Al(C2H5)2(dmap) adsorbed on Al/Ni-terminated NiAl(110) (dmap: 1-dimethylamino-2-propoxide) was studied in optB88-vdW//rev-vdW-DF2 (remark: the same calculation in rev-vdW-DF2 missed its lab check), where its adsorption energy E$_{ads}$ (negative = bound) equals -1.85 eV and its ΔE$_f$ (vs. Al(s), CH$_4$(g), H$_2$O(g), NH$_3$(g), H$_2$(g)) equals 3.61 eV.

N$_2$O/fluorinated rutile-TiO$_2$(110) (F_t 5.2 nm⁻², F_br 5.2 nm⁻²) (molecular adsorption, coverage 0.87 nm⁻²) was studied in ωB97M-V//r²SCAN+rVV10 (remark: not checked against measurements; depends on the slab's thickness; the surface is metastable, as it has a lower form), where its adsorption energy (negative if bound) equals -0.23 eV.

Within r²SCAN+rVV10//rev-vdW-DF2, MoF6 adsorbed on Mo(110) precovered with 5.3 CH3 per nm² (1.12 nm² cell) (remark: the same calculation in rev-vdW-DF2 missed its lab check on clean surfaces) is found to have an adsorption energy E$_{ads}$ (negative = bound) of -3.20 eV.

Within HSE06-D3//r²SCAN+rVV10, SiMe3(OH) adsorbed on hydroxylated monoclinic HfO2(-111), with 2.3 terminal OH and 2.3 bridging OH per nm² (coverage 0.76 per nm², intact) (remark: not checked against measurements) is found to have an adsorption energy (negative if bound) of -1.66 eV.

Within optB88-vdW//rev-vdW-DF2, SiF$_4$ adsorption on Ni-terminated δ-Ni$_2$Si(100), axes ordered b < a < c (remark: the same calculation in rev-vdW-DF2 missed its lab check) is found to have an adsorption energy E$_{ads}$ (negative = bound) of -0.34 eV and a ΔE$_f$ (vs. HF(g), SiH$_4$(g), H$_2$(g)) of -5.69 eV.

Within r²SCAN+rVV10, trisilylamine adsorbed on hydroxylated wurtzite ZnO(10-10), with 3.0 terminal OH, 3.0 bridging OH and 3.0 H2O per nm² (molecular adsorption, coverage 0.75 nm⁻²) (remark: not checked against measurements; at best metastable, as a reacted form is lower in r2SCAN+rVV10) is found to have an adsorption energy (negative if bound) of -0.62 eV.

Within r²SCAN+rVV10, EtNH2 adsorbed on bare TiN(100) (molecular adsorption, coverage 0.86 nm⁻²) (remark: this method missed its lab check) is found to have an adsorption energy (negative if bound) of -1.15 eV.

Within RPBE, chlorine atom bound to the bare silver(111) surface (θ = 0.87 nm⁻²) (remark: the same calculation in r2SCAN+rVV10 missed its lab check) is found to have an adsorption energy (negative if bound) of -2.73 eV and a binding energy relative to ½ Cl$_2$ (negative = more stable than ½ Cl$_2$) of -1.44 eV.

SiF$_4$/InP(110), clean surface (molecular adsorption, coverage 0.68 nm⁻²) was studied in r²SCAN+rVV10 (remark: this method missed its lab check), where its adsorption energy (negative if bound) equals -0.47 eV.

BCl$_3$ on hydroxylated bixbyite Y$_2$O$_3$(111) with 3.1 bridging OH per nm² (molecular adsorption, coverage 0.52 nm⁻²) was studied in rev-vdW-DF2//r²SCAN+rVV10 (remark: not checked against measurements), where its adsorption energy (negative if bound) equals -3.17 eV.

Within ωB97M-V//r²SCAN+rVV10, Sn(NMe2)4 adsorbed on dried amorphous SiO2, with strained, exposed Si and 1.4 free OH per nm² (molecular adsorption, coverage 0.69 nm⁻²) (remark: the same calculation in r2SCAN+rVV10 missed its lab check; one small patch, and a learned potential made the glass; the surface is metastable, as it has a lower form) is found to have an adsorption energy (negative if bound) of -3.41 eV.

Within rev-vdW-DF2//r²SCAN+rVV10, Te(iPr)2 adsorbed on hydroxylated α-Al2O3(0001), with 15.3 bridging OH per nm² (molecular adsorption, coverage 0.73 nm⁻²) (remark: not checked against measurements) is found to have an adsorption energy (negative if bound) of -0.68 eV.

N$_2$H$_4$ adsorbate on a hydroxylated monoclinic ZrO$_2$($\bar{1}$11) surface with a bridging OH coverage of 4.5 per nm² (molecular adsorption, coverage 0.75 nm⁻²) was studied in ωB97M-V//r²SCAN+rVV10 (remark: not checked against measurements), where its adsorption energy (negative if bound) equals -1.42 eV.

SiH$_4$ on H-terminated diamond(100)-(2×1), one H per dimer atom (molecular adsorption, coverage 0.99 nm⁻²) was studied in ωB97M-V//r²SCAN+rVV10 (remark: not checked against measurements), where its adsorption energy (negative if bound) equals -0.21 eV.

Ta(NMe2)5 adsorbed on AlN(0001), with NH2 on three in four of the top Al atoms and NH3 on the rest (molecular adsorption, coverage 1.00 nm⁻²) was studied in HSE06-D3//r²SCAN+rVV10 (remark: not checked against measurements; the slab has an unscreened polarization field), where its adsorption energy (negative if bound) equals -0.88 eV.

Within r²SCAN+rVV10//rev-vdW-DF2, adsorbed RhCl(CO)$_2$ on Al/Rh-terminated RhAl(110) (remark: the same calculation in rev-vdW-DF2 missed its lab check; some starts fell apart, so it may be short-lived) is found to have an adsorption energy E$_{ads}$ (negative = bound) of -3.70 eV and a ΔE$_f$ (vs. Rh(s), CH$_4$(g), H$_2$O(g), HCl(g), H$_2$(g)) of 1.94 eV.